First-principles data

Compound  Space group  Case  Theory  Remark  Calculated E$_{gap}$ [eV]
Li$_6$Rb$_5$B$_{11}$O$_{22}$  C2  -  r²SCAN+rVV10  -  5.0
CsSnI3  Pnma  on the r2SCAN+rVV10 structure  DD-RSH-CAM with spin-orbit coupling  it relaxed far from the starting structure  1.0